Calculated properties

We ran PET-MAD, harmonic, on a structure that the potential relaxed and DFT didn't on Sn6Rh2Ge (#164) and found that its lowest zone-center optical phonon frequency (MLIP, imaginary shown as negative) is 6 cm⁻¹, its highest Γ-point phonon frequency without LO-TO splitting (machine-learning potential) is 251 cm⁻¹, its phonon ω_min over cell-doubling q (ML potential, < 0 if imaginary) is 3 cm⁻¹, its most negative phonon frequency (MLIP, 0 if no imaginary modes) is 0 cm⁻¹, its highest phonon frequency from a machine-learned interatomic potential is 251 cm⁻¹ and its MLIP-predicted mean phonon wavenumber is 130 cm⁻¹.
We ran r²SCAN+rVV10 on Au5SbS4 (#2) and found that its enthalpy of formation is -0.1 eV atom⁻¹.
When ZnAl2Se4 (Imma) is calculated with DFT-r2SCAN, the bulk modulus is 77 GPa. In experiments on ZnAl2Se4 (defect chalcopyrite, I-4), the bulk modulus is 43.7 GPa (second-order Birch-Murnaghan fit, high-pressure X-ray diffraction).
We ran r²SCAN+rVV10 on Be2CON2 (Cmc21) and found that its density ρ is 3.24 g/cc, its E_compound − E_competing phases is 135 meV/atom and its cohesive energy E_c is 5.96 eV atom⁻¹.
We ran DFT-r2SCAN on Sc4GeS3 (I4/mmm) and found that its enthalpy of formation is -1.9 eV atom⁻¹.
When CoBaO2 (#5) is calculated with DFT-r2SCAN, the total magnetic moment per atom is 0.0 μ_B/atom.
We ran DFT-r2SCAN on W7Ge3 (#11) and found that its density ρ is 13.87 g/cc, its E_compound − E_competing phases is 92 meV/atom, its cohesive energy E_c is 6.65 eV atom⁻¹ and its density of states at the Fermi level is 0.33 per eV per atom.
When ZnLa2O4 (#139) is calculated with DFT-r2SCAN, the density ρ is 6.60 g/cc and the cohesive energy E_c is 5.99 eV atom⁻¹.
We ran r²SCAN+rVV10 on Pd3CoMoP5 (#4) and found that its density ρ is 7.32 g/cc, its E_compound − E_competing phases is 104 meV/atom, its cohesive energy E_c is 4.67 eV atom⁻¹ and its density of states at the Fermi level is 0.30 per eV per atom.
We ran DFT-HSE06 on TaRuLi2O6 (#7) and found that its calculated bandgap energy is 1.8 eV.
We ran DFT-r2SCAN on Ta8Mn7In5 (P-4m2) and found that its total magnetic moment per atom is 0.0 μ_B/atom.
When NiNbF8 (P1) is calculated with r²SCAN+U+rVV10, the average volume per atom is 13 Å3/atom.
We ran DFT-r2SCAN on corundum-type cobalt(III) oxide and found that its modulus of elasticity in shear is 170 GPa and its E is 424 GPa.
We ran r²SCAN+rVV10 on Bi4RhCo3 (#164) and found that its density ρ is 11.55 g/cc, its E_compound − E_competing phases is 227 meV/atom, its cohesive energy E_c is 3.73 eV atom⁻¹ and its density of states at the Fermi level is 0.54 per eV per atom.
We ran a learned potential, on a structure that the potential relaxed and DFT didn't on MgPtGa (P63/mmc) and found that its V_MLIP (MLIP-relaxed geometry, not DFT-relaxed) is 15.93 Å3/atom, its E_f (MLIP energy and geometry, not DFT-relaxed) is -0.672 eV atom⁻¹ and its ML-potential decomposition energy (negative if stable, structure relaxed by the potential and not by DFT) is 50 meV/atom.
We ran r²SCAN+rVV10 on ZrSbAs (#62) and found that its average volume per atom is 21 Å3/atom.
We ran DFT-HSE06 on Ba3P2F4 (#13) and found that its calculated E_g (direct) is 1.24 eV and its calculated E_gap with SO coupling is 1.24 eV.
When CrFeBa2O5 (#51) is calculated with r²SCAN+U, the average volume per atom is 16 Å3/atom.
We ran r²SCAN+U on Er2Mn2O7 (Fd-3m) and found that its enthalpy of formation is -3.0 eV atom⁻¹.
We ran r²SCAN+rVV10 on Cu2OF2 (#70) and found that its average volume per atom is 14 Å3/atom.
We ran DFT-r2SCAN on Au4ZrO4 (C2/c) and found that its average volume per atom is 16 Å3/atom.
We ran DFT-r2SCAN on YKGe (#62) and found that its total magnetic moment per atom is 0.0 μ_B/atom.
When CaV4CoInSi (Pmma) is calculated with DFT-r2SCAN, the calculated bandgap energy is 0.0 eV.
We ran DFT-r2SCAN on FeGaB (P2/c) and found that its average volume per atom is 11 Å3/atom.
We ran r²SCAN+rVV10 on PtMn2Te (#139) and found that its enthalpy of formation is -0.5 eV atom⁻¹.
When GaZnSe2 (#164) is calculated with r²SCAN+rVV10, the enthalpy of formation is -0.6 eV atom⁻¹.
We ran PBEsol+DMFT at 600 K with a fixed double counting on Ru3V2Si (#164) (double counting: fixed, bands: pbesol, kelvin: 600) and found that its relative DMFT spectral weight of the magnetic ions at the poorer gap edge (taken as 0 for no gap or a gap set by a wide band) is 0.00 %.
When WMgB4 (#191) is calculated with DFT-r2SCAN, the density ρ is 7.70 g/cc, the E_compound − E_competing phases is 46 meV/atom, the cohesive energy E_c is 6.00 eV atom⁻¹ and the density of states at the Fermi level is 0.13 per eV per atom.
When PbMgCa (#129) is calculated with DFT-r2SCAN, the density ρ is 5.35 g/cc, the E_compound − E_competing phases is 17 meV/atom, the cohesive energy E_c is 2.77 eV atom⁻¹ and the density of states at the Fermi level is 0.05 per eV per atom.
When GaRh4Fe3 (#131) is calculated with DFT-r2SCAN (remark: not an altermagnet), the transport spin polarization for the optimal current direction is 0.00 %, the largest altermagnetic band splitting is 0.00 eV and the average AM spin splitting is 0.000 eV.
When TiPtYTe5 (#12) is calculated with r²SCAN+rVV10 (remark: the magnetic order is undecided), the largest local moment is 0.32 μ_B, the saturation magnetization is 0.00 T, the magnitude of the spin polarisation of the Fermi-level density of states is 0.00 % and the energy advantage of parallel spin alignment over the best alternative arrangement is 0.0 meV per magnetic atom.
When RhSc2O5 (#9) is calculated with DFT-HSE06, the calculated bandgap energy is 0.2 eV.